Computed values

At the DFT (r2SCAN) level, the interstitial-interstitial N–O complex in Rh (space group Fm-3m) (supercell, N_sites = 108) shows a N–O separation in the most stable configuration found of 3.20 Å.

According to ωB97X-D3(BJ), the reactant complex of the gas-phase oxygen transfer RhCl(PF3) + N2O → RhOCl(PF3) + N2 (multiplicity = 3) has a nitrogen–oxygen distance for the bond that the reaction cleaves of 1.17 Å, a MBO(N–O) for the bond broken during the reaction of 1.81, a Rh-O bond distance (bond that forms during the reaction) of 4.35 Å and a Rh-O Mayer bond order (bond formed by the reaction) of 0.00.

According to ωB97X-D3(BJ), the transition state of the gas-phase oxygen transfer Ir(EtCp) + N2O → IrO(EtCp) + N2 (triplet PES) has a distance between the N and O atoms of the bond being broken of 1.52 Å, a breaking-bond N-O MBO of 0.80, a r(Ir–O) for the bond being formed of 1.99 Å and a Mayer bond order of the incipient Ir···O bond of 0.74.

According to ωB97X-D3(BJ), gaseous NH2OH (name: hydroxylamine) has an internuclear separation R(N–O) of 1.429 Å, a length of the O–H bond of 0.962 Å and a length of the N–H bond of 1.017 Å.

At the ωB97X-D3(BJ) level, gaseous BrNO (name: nitrosyl bromide) shows an internuclear separation R(N–O) of 1.129 Å, an internuclear separation R(N–Br) of 2.098 Å and a Br–N–O angle of 114 degrees.

According to ωB97X-D3(BJ), the transition state of the gas-phase oxygen transfer Ir(acac)(CO)2 + N2O → IrO(acac)(CO)2 + N2 (singlet path, step 1 of 2; acac: acetylacetonate) has a nitrogen–oxygen distance for the bond that the reaction cleaves of 1.62 Å, a MBO(N–O) for the bond broken during the reaction of 0.58, an Ir-O bond distance (bond that forms during the reaction) of 2.19 Å and an Ir-O Mayer bond order (bond formed by the reaction) of 0.53.

At the ωB97X-D3(BJ) level, gaseous NO⁻ (triplet, anion of: nitric oxide) shows an internuclear separation R(N–O) of 1.254 Å.

At the ωB97X-D3(BJ) level, the transition state of the gas-phase oxygen transfer Ru(C6H6) + N2O → RuO(C6H6) + N2 (singlet path) shows a distance between the N and O atoms of the bond being broken of 1.24 Å, a breaking-bond N-O MBO of 1.55, a r(Ru–O) for the bond being formed of 3.23 Å and a Mayer bond order of the incipient Ru···O bond of 0.15.

According to ωB97X-D3(BJ), the transition state of the gas-phase oxygen transfer CoCp(CO) + N2O → CoOCp(CO) + N2 (reaction path with spin multiplicity 3, step 2 of 2) has a nitrogen–oxygen distance for the bond that the reaction cleaves of 1.50 Å, a MBO(N–O) for the bond broken during the reaction of 0.77, a Co-O bond distance (bond that forms during the reaction) of 1.82 Å and a Co-O Mayer bond order (bond formed by the reaction) of 0.81.

At the ωB97X-D3(BJ) level, the transition state of the gas-phase oxygen transfer Ir(acac)(CO) + N2O → IrO(acac)(CO) + N2 (triplet path; acac: acetylacetonate) shows a distance between the N and O atoms of the bond being broken of 1.33 Å, a breaking-bond N-O MBO of 1.12, a r(Ir–O) for the bond being formed of 2.18 Å and a Mayer bond order of the incipient Ir···O bond of 0.48.

According to ωB97X-D3(BJ), the transition state of the gas-phase oxygen transfer Ir(acac) + N2O → IrO(acac) + N2 (triplet path; acac: acetylacetonate) has a distance between the N and O atoms of the bond being broken of 1.22 Å, a breaking-bond N-O MBO of 1.61, a r(Ir–O) for the bond being formed of 3.35 Å and a Mayer bond order of the incipient Ir···O bond of 0.09.

At the ωB97X-D3(BJ) level, gaseous NOI⁻ (doublet, in loosely held pieces, anion of: iodooxonitrogen) shows an internuclear separation R(N–O) of 1.148 Å, an internuclear separation R(N–I) of 3.367 Å and an I–N–O angle of 106 degrees.

At the ωB97X-D3(BJ) level, the transition state of the gas-phase oxygen transfer Pt(CH3)2 + N2O → PtO(CH3)2 + N2 (S = 0 pathway) shows a distance between the N and O atoms of the bond being broken of 1.56 Å, a breaking-bond N-O MBO of 0.65, a r(Pt–O) for the bond being formed of 1.96 Å and a Mayer bond order of the incipient Pt···O bond of 0.73.

At the ωB97X-D3(BJ) level, the transition state of the gas-phase oxygen transfer PtCl2(CO) + N2O → PtOCl2(CO) + N2 (reaction path with spin multiplicity 3, step 2 of 2) shows a nitrogen–oxygen distance for the bond that the reaction cleaves of 1.45 Å, a MBO(N–O) for the bond broken during the reaction of 0.85, a Pt-O bond distance (bond that forms during the reaction) of 1.97 Å and a Pt-O Mayer bond order (bond formed by the reaction) of 0.68.

At the ωB97X-D3(BJ) level, gaseous ClNO⁺ (doublet, in loosely held pieces, cation of: nitrosyl chloride) shows an internuclear separation R(N–O) of 1.065 Å, an internuclear separation R(N–Cl) of 2.631 Å and a Cl–N–O angle of 114 degrees.

At the ωB97X-D3(BJ) level, the transition state of the gas-phase oxygen transfer RhCl(CO)2 + N2O → RhOCl(CO)2 + N2 (triplet PES) shows a distance between the N and O atoms of the bond being broken of 1.31 Å, a breaking-bond N-O MBO of 1.15, a r(Rh–O) for the bond being formed of 2.21 Å and a Mayer bond order of the incipient Rh···O bond of 0.47.

At the ωB97X-D3(BJ) level, gaseous H2NO (name: aminoxyl radical) shows an internuclear separation R(N–O) of 1.270 Å, a N–H interatomic distance (central atom to ligand) of 1.014 Å, a hydrogen–nitrogen–hydrogen angle of 119 degrees and a H–N–O angle of 119 degrees.

At the ωB97X-D3(BJ) level, the reactant complex of the gas-phase oxygen transfer Ir(acac) + N2O → IrO(acac) + N2 (singlet; acac: acetylacetonate) shows a nitrogen–oxygen distance for the bond that the reaction cleaves of 1.19 Å, a MBO(N–O) for the bond broken during the reaction of 1.79, an Ir-O bond distance (bond that forms during the reaction) of 4.24 Å and an Ir-O Mayer bond order (bond formed by the reaction) of 0.07.

At the ωB97X-D3(BJ) level, the reactant complex of the gas-phase oxygen transfer Ir(acac)(CO) + N2O → IrO(acac)(CO) + N2 (singlet; acac: acetylacetonate) shows a nitrogen–oxygen distance for the bond that the reaction cleaves of 1.20 Å, a MBO(N–O) for the bond broken during the reaction of 1.57, an Ir-O bond distance (bond that forms during the reaction) of 3.01 Å and an Ir-O Mayer bond order (bond formed by the reaction) of 0.11.